Simulation summary

PBEsol ΔSCF on r2SCAN+rVV10 geometries gives a surface O atom (bonded to Si, and to Al of the adsorbate; 0.5 Å below the adsorbate-free surface's top heavy atom; one of 2 alike) beside the adsorbed product of the step O-H* + O-AlMe(OiPr)* → (O)2Al(OiPr)* + CH4 (earlier: AlMe2(OiPr) monomer binds at O-H and loses Me as CH4) on amorphous SiO2 with a surface OH density of 4.1 nm⁻² (θ = 0.69 nm⁻²) (remark: its lab check passed, but had no case like this; one small patch, and a learned potential made the glass; the surface is metastable, as it has a lower form; the product may have lower forms) an O 1s core-electron binding energy (CEBE) from the adsorbate-free substrate's vacuum level on a scale anchored to one measured line of 537.38 eV and an O 1s binding energy shift relative to the substrate peak of -0.78 eV.
r2SCAN ΔSCF on r2SCAN+rVV10 geometries predicts that a surface O atom (bonded to 3 Hf, and to Ru of the adsorbate; 1.3 Å below the adsorbate-free surface's top heavy atom) beside intact adsorbed RuO4 on hydroxylated monoclinic HfO2(-111), with 2.3 terminal OH and 2.3 bridging OH per nm² (coverage 0.76 per nm²) (remark: its lab check passed, but had no case like this) has an O 1s core-electron binding energy (CEBE) from the adsorbate-free substrate's vacuum level on a scale anchored to one measured line of 535.11 eV, an O 1s binding energy shift relative to the substrate peak of -0.09 eV, an O 1s BE shift from the substrate line (initial-state part only) of 0.33 eV and a final-state contribution to the O 1s core-level shift relative to the substrate peak of -0.42 eV.
HSE06 ΔSCF on r2SCAN+rVV10 geometries predicts that a surface O atom (bonded to 3 Al, and to Nb of the adsorbate; 0.1 Å below the adsorbate-free surface's top heavy atom; O-Al 1.82 to 1.99 Å, O-adsorbate Nb 2.17 Å) beside reacted NbCl5 (split into Cl4Nb (on Al and O) and Cl (on Al)) on bare (0001) surface of α-Al2O3 (θ = 0.73 nm⁻²) (remark: its lab check passed, but had no case like this; other products may be lower) has an O 1s core-electron binding energy (CEBE) from the adsorbate-free substrate's vacuum level on a scale anchored to one measured line of 536.40 eV and an O 1s binding energy shift relative to the substrate peak of 1.16 eV.
PBEsol ΔSCF on r2SCAN+rVV10 geometries gives an O atom (bonded to N) of intact adsorbed NO on clean Ir(111) surface (θ = 0.98 nm⁻²) a BE(O 1s) relative to the Fermi edge with single-line experimental calibration of 530.65 eV.
HSE06 ΔSCF on r2SCAN+rVV10 geometries predicts that an O atom (bonded to 2 Si of the surface) of reacted N2O (split into N2 (with no bond to the surface) and O (on Si)) on H/Si0.5Ge0.5(100)-(2×1) with two H per dimer, one on each atom (θ = 0.82 nm⁻²) (remark: one random arrangement of the alloy; other products may be lower) has an O 1s core-electron binding energy (CEBE) from the adsorbate-free substrate's vacuum level on a scale anchored to one measured line of 535.75 eV.
HSE06 ΔSCF on r2SCAN+rVV10 geometries predicts that a surface O atom (bonded to 3 Zr, and to Zr of the adsorbate; 0.9 Å below the adsorbate-free surface's top heavy atom) beside the adsorbed product of the step O-Zr(C5H5)(NMe2)2* + H2O → O-Zr(C5H5)(NMe2)(OH)* + HNMe2 (earlier: ZrCp(NMe2)3 binds at O-H and loses NMe2 as HNMe2) on hydroxylated monoclinic ZrO2(-111), with 4.5 bridging OH per nm² (coverage 0.75 per nm²) (remark: its lab check passed, but had no case like this; the product may have lower forms) has an O 1s core-electron binding energy (CEBE) from the adsorbate-free substrate's vacuum level on a scale anchored to one measured line of 534.61 eV and an O 1s binding energy shift relative to the substrate peak of -0.02 eV.
r2SCAN ΔSCF on r2SCAN+rVV10 geometries predicts that an O atom (bonded to C; one of 4 alike) of gaseous tetrakis(isocyanato)silane (Si(NCO)4) (free molecule) has an E_B(O 1s) (E_vac = 0, calibrated to one experimental line) of 540.17 eV, an O 1s core-level shift with respect to O bound to 2 H atoms in gaseous H2O of 0.27 eV, an initial-state part of BE(O 1s) − BE(1s of O bonded to 2 H in H2O gas) of 1.91 eV and a screening contribution to the O 1s binding energy shift with respect to O bound to 2 H atoms in gaseous H2O of -1.64 eV.
RPBE ΔSCF on r2SCAN+rVV10 geometries gives an O atom (bonded to 2 Al and Ni of the surface) of reacted N2O (split into N2 (on Ni) and O (on Al and Ni)) on clean NiAl(110) surface (θ = 1.08 nm⁻²) (remark: its lab check passed, but had no case like this; other products may be lower) a BE(O 1s) relative to the Fermi edge with single-line experimental calibration of 529.81 eV.
PBEsol ΔSCF on r2SCAN+rVV10 geometries predicts that a surface O atom (bonded to 2 Zn, and to Si of the adsorbate; 1.1 Å below the adsorbate-free surface's top heavy atom) beside intact adsorbed SiHCl3 on amorphous InGaZnO4 with a surface OH density of 6.9 nm⁻² (θ = 0.86 nm⁻²) (remark: its lab check passed, but had no case like this; one small patch, and a learned potential made the glass; the surface is metastable, as it has a lower form; at best metastable, as a reacted form is lower; a bond of the surface opens) has an O 1s core-electron binding energy (CEBE) from the adsorbate-free substrate's vacuum level on a scale anchored to one measured line of 535.74 eV and an O 1s binding energy shift relative to the substrate peak of 1.09 eV.
r2SCAN ΔSCF gives an O atom (bonded to 1 Ti at 1.92 Å and 3 Hf at 2.19 to 2.43 Å; bonded to the added Ti; 4.2 Å into the monoclinic HfO2(010) from the electrode's outer plane) at Ti on Hf's site (3.2 Å into the monoclinic HfO2(010) from the electrode's outer plane) in a stack of monoclinic HfO2(010) between TiN(001) electrodes with 3.7 more O per nm² (remark: atoms' shifts narrowly missed their lab check; one small model of the interface; the oxide's binding energies are probably too high) an O 1s XPS peak position in binding energy (E_F = 0, calibrated to one measured peak) of 531.19 eV.
r2SCAN ΔSCF on r2SCAN+rVV10 geometries gives an O atom (bonded to H and C, and to Ni of the surface) of intact adsorbed EtCOOH on bare NiSi (010) substrate (Pnma axes, b < a, c) (θ = 0.89 nm⁻²) (remark: its lab check passed, but had no case like this; the thin slab distorts; the surface is metastable, as it has a lower form; at best metastable, as a reacted form is lower; a bond of the surface opens) a BE(O 1s) relative to the Fermi edge with single-line experimental calibration of 532.33 eV.
PBEsol ΔSCF on r2SCAN+rVV10 geometries gives an O atom (bonded to C, and to Ru of the surface) of intact adsorbed MeCHO on Ru(0001) surface with a 1/4 ML p(2×2) oxygen adlayer in hcp hollow sites (θ = 0.99 nm⁻²) a BE(O 1s) relative to the Fermi edge with single-line experimental calibration of 532.11 eV.
r2SCAN ΔSCF on r2SCAN+rVV10 geometries predicts that an O atom (bonded to 2 H, and to Al of the surface) of intact adsorbed H2O on bare Al(111) (coverage 0.91 per nm²) (remark: its lab check passed, but had no case like this) has a BE(O 1s) relative to the Fermi edge with single-line experimental calibration of 534.29 eV.
HSE06 ΔSCF on r2SCAN+rVV10 geometries predicts that an O atom (bonded to 2 C) of gaseous diethyl ether (Et2O) (isolated molecule) has an E_B(O 1s) (E_vac = 0, calibrated to one experimental line) of 538.06 eV and an O 1s core-level shift with respect to O bound to 2 H atoms in gaseous H2O of -1.84 eV.
RPBE ΔSCF on r2SCAN+rVV10 geometries predicts that a surface O atom (bonded to 3 Ti; 0.1 Å below the adsorbate-free surface's top heavy atom) beside intact adsorbed MoCl5 on TiN(111) with a mixed O/OH termination (O:OH = 2:1) filling all sites of the next N layer (θ = 1.08 nm⁻²) (remark: its lab check passed, but had no case like this; an idealized termination; may be in another magnetic state; a bond of the surface opens) has a BE(O 1s) relative to the Fermi edge with single-line experimental calibration of 529.61 eV.
r2SCAN ΔSCF on r2SCAN+rVV10 geometries gives a surface O atom (bonded to 3 Mo, and to W of the adsorbate; 0.1 Å above the adsorbate-free surface's top heavy atom; one of 2 alike) beside the adsorbed product of the step WF6 → WF5* + F* on Mo(110) surface with a 1/2 ML (2×1) oxygen overlayer in threefold sites (θ = 0.89 nm⁻²) (remark: its lab check passed, but had no case like this; the product may have lower forms) a BE(O 1s) relative to the Fermi edge with single-line experimental calibration of 530.97 eV.
r2SCAN ΔSCF on r2SCAN+rVV10 geometries predicts that an O atom (bonded to C; one of 4 alike) of intact adsorbed W(CO)6 on clean Cu(111) surface (θ = 1.14 nm⁻²) (remark: its lab check passed, but had no case like this; at best metastable, as a reacted form is lower; a charge-transfer final state, so the main line may lie higher) has a BE(O 1s) relative to the Fermi edge with single-line experimental calibration of 532.95 eV.
r2SCAN ΔSCF on r2SCAN+rVV10 geometries predicts that an O atom (in C8H10O2Ru; bonded to C, and to Co of the surface; one of 2 alike) of the adsorbed product of the step Ru(dmbd)(CO)3 → Ru(dmbd)(CO)2* + CO* (dmbd = 2,3-dimethylbutadiene) on clean Co(0001) surface (θ = 1.19 nm⁻²) (remark: its lab check passed, but had no case like this; the product may have lower forms) has a BE(O 1s) relative to the Fermi edge with single-line experimental calibration of 530.83 eV.
PBEsol ΔSCF on r2SCAN+rVV10 geometries predicts that a surface O atom (bonded to Si, and to Si of the adsorbate; level with the adsorbate-free surface's top heavy atom) beside the adsorbed product of the step O-H* + SiMe3(NMe2) → O-SiMe3* + HNMe2 on (OH + H)/Si(100)-(2×1) (one pair per dimer, all OH on one side of the row) (θ = 0.85 nm⁻²) (remark: its lab check passed, but had no case like this; the product may have lower forms) has an O 1s core-electron binding energy (CEBE) from the adsorbate-free substrate's vacuum level on a scale anchored to one measured line of 535.77 eV.
LAK ΔSCF on r2SCAN geometries gives an O atom (bonded to 2 Si at 1.61 Å with an angle of 144°; 5.1 Å into the amorphous SiO2 from the electrode's outer plane) in a stack of amorphous SiO2 sandwiched between two Pt(111) electrodes (remark: atoms' shifts narrowly missed their lab check; one small model of the interface; the stack has a lower, rebuilt form; the oxide's binding energies are probably too high) an O 1s XPS peak position in binding energy (E_F = 0, calibrated to one measured peak) of 532.38 eV.
r2SCAN ΔSCF on r2SCAN+rVV10 geometries gives an O atom (bonded to 2 Si of the surface; one of 2 alike) of reacted O2 (split into 2 × O (on Si)) on Si-terminated bare CoSi2(111) surface (outermost trilayer Si-Co-Si) (θ = 0.91 nm⁻²) (remark: its lab check passed, but had no case like this; other products may be lower) a BE(O 1s) relative to the Fermi edge with single-line experimental calibration of 530.17 eV.